DFT results

a threefold-coordinated Si atom (O_3≡Si•) near the interface of SiO2 on Si(110) (model 2) (3.5 Å into the amorphous SiO2 from interface 1) was studied in r²SCAN (remark: one site in one model; not converged with the cell's size; the same calculation in HSE06 missed its lab check), where its energy of the +1/0 charge transition level above the valence-band maximum of silicon equals 0.38 eV.